Calculated properties

## CoH(PF₃)₄* → Co(PF₃)₄* + H* on Cl-precovered Co/Si-terminated CoSi(100) (6.4 Cl/nm²), slab cell with a surface area of 1.56 nm²
harmonic transition-state theory on RPBE//rev-vdW-DF2 results
remark: may be too fast, as any rise to the separated fragments isn't counted
log10 of the reactive sticking coefficient at 300 °C, neglecting site blocking by the layer: -28.6

## 4H-SiC (P63mc), Nb on Si's site, 4H polytype, quasi-cubic (k) Si site, charge -1, 2 unpaired electrons
r²SCAN results
remark: rough, as its electronic state depends on the k-points
minimum principal value of the onsite force-constant tensor Φii of the niobium atom: 12.5 eV/Å²
on-site force constant of Nb along the intermediate principal axis: 26.6 eV/Å²
Nb self-force constant along the stiffest principal axis: 26.6 eV/Å²

## an O vacancy with added 2 F near the interface of SiO2 on Si(001) (model 2), 1.4 Å into the amorphous SiO2 from interface 1
HSE results
remark: one site in one model; shallow levels aren't counted
stable defect charge state q from VBM to CBM of Si: 0.00 e

## vapor-phase conversion of TiHCl₃ and SiH₄ into TiH₂Cl₂ and SiH₃Cl by exchange of ligands
ωB97M-V//ωB97X-D3(BJ) results
quantum tunnelling correction factor at 100 °C from the Eckart model for the highest transition state: 1
quantum tunnelling correction factor at 200 °C from the Eckart model for the highest transition state: 1
quantum tunnelling correction factor at 300 °C from the Eckart model for the highest transition state: 1
quantum tunnelling correction factor at 400 °C from the Eckart model for the highest transition state: 1

## aqueous hydrolytic cleavage of the Si–Si bond of SiH₃–SiH₃ by water, a molecular cluster model of silicon, no additional explicit waters, 1 M etchant, direct pathway without adduct formation
ωB97M-V/SMD//B3LYP-D4 results
remark: this method missed its lab check
Gibbs free energy of the TS relative to separated reactants, Si-O formation with Si-Si cleavage and H transfer, at 25 °C: 174.1 kJ/mol
ΔGPC relative to isolated reactants (T = 25 °C): -59.1 kJ/mol

## titanium monosilicide (TiSi) (Pnma), substitutional osmium impurity at the silicon site (Os_Si), element-rich limits at μi = μi(pure element) or where a vacancy formation energy reaches zero, other compounds neglected
optB86b-vdW on r2SCAN geometries results
remark: not checked against measurements
heat of solution of bulk osmium at the Ti-rich limit: 0.22 eV
heat of solution of bulk osmium at the Si-rich limit: 1.76 eV

## h-BN-like GaN with 16.7% In substitution on the cation sublattice, layers constrained to be planar, lattice-matched in plane to wurtzite (0001), biaxially strained by -3%, one SQS supercell (Ga₄₀In₈N₄₈)
r²SCAN results
remark: not checked against measurements
relative energy with respect to the wurtzite film: 637.1 meV per formula unit

## titanium diboride (TiB₂) (P6/mmm), vacancy-mediated migration of calcium, replacing titanium, with a titanium-site vacancy as its partner
r²SCAN results
remark: this method missed its lab check; may not be converged with the cell's size
activation energy of diffusion at a fixed vacancy concentration: 6.12 eV

## bixbyite indium sesquioxide, substitutional osmium impurity at the indium site (Os_In), on In bonded to 6 O at 2.18 Å on average, magnetization 3 μB per cell at charge +2 and 2 μB per cell at charge +1
HISS results
remark: the host also self-traps holes; such values missed their lab check
free-to-bound emission linewidth at 0 K (hole capture in charge state +1): 0.50 eV

## alpha-Al2O3 (R-3c), La on Al's site next to interstitial H, charge +1, atom: O with 1 H at 0.99 Å, 3 Al at 1.93 to 2.15 Å and 1 La at 2.59 Å, 1.0 Å from the defect
PBEsol ΔSCF on r2SCAN geometries results
remark: such values missed their lab check
O 1s core-level binding energy shift from the defect-free crystal: 2.05 eV

## F-terminated m-ZrO₂(1̄11) (18.0 F nm⁻²), reaction Zr* + 4 F* + TMEDA(g) → Zr vacancy + ZrF4(TMEDA)(g) (TMEDA = tetramethylethylenediamine) at a top Zr atom (originally bonded to 6 F; already out on the surface, 6.4 Å from its lattice site), with surface reconstruction, 1.33 nm² surface cell
rev-vdW-DF2//r2SCAN+rVV10 results
remark: not checked against measurements; the surface has many rebuilt forms, and lower ones may exist; the surface is metastable, as it has a lower form
overall reaction energy, normalised to the number of atoms removed: 0.25 eV

## vanadium aluminium carbide (V₂AlC) (P6₃/mmc), tin hopping between interstitial positions
optB86b-vdW on r2SCAN geometries results
remark: not checked against measurements
migration barrier within the (001) plane: 1.33 eV
Em (3D), upper bound: 7.80 eV
formation energy of the highest transition state for Sn migration, referenced to bulk Sn: 5.29 eV

## adsorbate-free hexagonal-phase La₂O₃(0001), ordered monolayer of the amine C8H19N (R-NH2 → RNH2*, R = octyl), packing density 2.99 molecules/nm², 2 per supercell
rev-vdW-DF2 results
remark: this kind of calculation missed its lab check; such changes were mostly too negative
work function change upon coating (vacuum level shift, no band bending): -1.15 eV

## ditantalum carbide (Ta₂C) (P3̄m1), chlorine hopping between interstitial positions, Cl on the C site with that C atom displaced, fastest direction, in the (001) plane, 1 bar each of HCl and H₂, dilute limit, no compound formation
r2SCAN+rVV10 + harmonic transition-state theory on rescaled r2SCAN geometries and vibrations results
remark: not checked against measurements; the lowest interstitial has a host atom off its site, which may take a high barrier to reach; in the undisturbed crystal it would dissolve less, bind to vacancies more strongly and perhaps move faster; one saddle of the network is mostly a move of host atoms, with an assumed prefactor; one hop wasn't confirmed by a DFT saddle, so a barrier may be higher; reaching this path from the most stable site may cost more
log₁₀ of the permeability Φ (atoms m⁻¹ s⁻¹) at 100 °C: -89.8
log₁₀ of the permeability Φ (atoms m⁻¹ s⁻¹) at 400 °C: -42.4
log₁₀ of the permeability Φ (atoms m⁻¹ s⁻¹) at 800 °C: -20.3

## Ga-site vacancy close to the Al₂O₃/In₀.₅Ga₀.₅As(001) interface (As-terminated substrate), 5.4 Å into the In₀.₅Ga₀.₅As from its upper (001) interface with Al₂O₃, arsenic-terminated (interface 1)
TASK results
remark: one site in one model; the defect moves or rebonds away from this site; the same calculation in HSE06 missed its lab check
thermodynamic charge transition level ε(+1/-3) referenced to the In₀.₅Ga₀.₅As valence band maximum: 0.44 eV

## SiH₃N(CH₃)₂* → N(CH₃)₂* + SiH₃* on silicon-terminated C54-TiSi₂(111) with 13.2 preadsorbed F/nm², slab cell with a surface area of 1.36 nm²
r2SCAN+rVV10//rev-vdW-DF2 results
remark: the same calculation in rev-vdW-DF2 missed its lab check on clean surfaces' barriers; the layer has a lower arrangement that the search missed; the barrier may be too high, as the path starts above the reactants' lowest state; the surface itself rearranges; counts from the reactant's rearranged layer; the top may be too high, as its layer is in a higher form than the reactant's; the search may have missed a lower arrangement of the layer; may include a further rebuilding of the surface; the layer is metastable; any barrier to entering the layer is left out
transition-state level on the energy profile, with the gas-phase reactant as zero: -0.01 eV

## Si₂Cl₆* dissociation into SiCl₂SiCl₃* and Cl* on Si-terminated NbSi₂(101̄2) with 5.2 preadsorbed Br atoms per nm², slab cell with a surface area of 1.53 nm²
r2SCAN+rVV10//rev-vdW-DF2 results
remark: the same calculation in rev-vdW-DF2 missed its lab check on clean surfaces' barriers; DFT didn't follow the whole path; it binds differently on the clean surface
coverage-induced shift of the transition-state energy from its clean-surface value, both relative to the gas phase: 0.64 eV

## Si at the coincidence boundary between Ir (111) and hexagonal wurtzite AlN (0001̄) terminated by N, Γ = 1/0.77 atoms/nm², 4:3 interface supercell, twisted by 30°, AlN lattice strained 1% and 1%
r²SCAN results
remark: not checked against measurements; an idealized interface, with no sites tried inside the AlN; the fracture surfaces are metastable; includes a transfer of charge that parted faces wouldn't have
free-surface segregation energy of a solute from a substitutional site in bulk Ir to the AlN fracture surface (negative if bound): -2.73 eV

## amorphous GeSe2, one HCl molecule, at one cell's bottleneck, centred 1.69 Å from the nearest atom of the undisturbed glass, closest contact H to Se 2.20 Å
transition-state theory on r2SCAN+rVV10 results
remark: not checked against measurements; a learned potential made the glass; the gas only turns or shifts at the saddle; the barrier is only a lower bound for its path; a lower path may be missing; the top is approximate, as no saddle converged; uncertain by an order of magnitude or more; a real film may be far more permeable
common logarithm of that cell's permeation coefficient in mol/(m s Pa) for a dilute gas at 200 °C: -23.6
common logarithm of that cell's permeation coefficient in mol/(m s Pa) for a dilute gas at 400 °C: -21.1

## gaseous MgCpBr, name: bromo(cyclopentadienyl)magnesium
binary-encounter-Bethe (BEB) theory on G0W0 levels//ωB97X-D3(BJ) results
remark: this method missed its lab check
maximum total electron-impact ionization cross section: 18.6 Å²

## a Si dangling bond (backed by three N) near the interface of Si3N4 on the polar faces of Al0.25Ga0.75N, 5.1 Å into the amorphous Si3N4 from interface 2, the N face, (000-1), of Al0.25Ga0.75N against Si3N4, total charge 0, reaction: among the atoms of Si-H + NH3, a step that breaks Si-H, Si-H and N-H and forms Si-H, Si-H and H-N
RPBE results
remark: one path at one site in one model; not checked against measurements
initial state (IS) energy with the noninteracting neutral passivated defect and NH₃ gas molecule as the reference: 1.34 eV
final-state energy EFS measured from the neutral passivated site and gas-phase NH₃ at infinite separation: 1.34 eV

## S vacancy with added Cl near the interface of amorphous SiO₂ on monolayer MoS₂, 1L-MoS₂ side of interface 1, defect-interface separation 1.5 Å
HSE06+D3(BJ) results
remark: one site in one model; shallow levels aren't counted
thermodynamically stable charge state for a Fermi energy at the VBM of single-layer MoS₂: 1 e
net charge of the most stable defect state when the Fermi level is aligned with the CBM of the MoS₂ monolayer: -1 e

## reaction Ru(CH3)Cp(CO)2* → Ru(CH3)Cp(CO)* + CO* on Ru(0001) precovered with 10.1 O per nm², slab cell with a surface area of 1.59 nm²
rev-vdW-DF2 results
Ru-C bond length in the transition state (breaking bond): 2.64 Å
magnitude of the imaginary frequency at the transition state in the rigid-slab approximation: 164 cm^-1
net Bader charge of the adsorbate at the transition state: -0.17 e
ZPE difference between transition state and initial state: -0.03 eV

## single Pb_ad on TiN(111) + 1 ML O (adlayer at the next N lattice positions)
r2SCAN+rVV10 results
remark: this method missed its lab check on barriers; an idealized termination
adatom migration barrier for hopping in the most favourable direction: 0.286 eV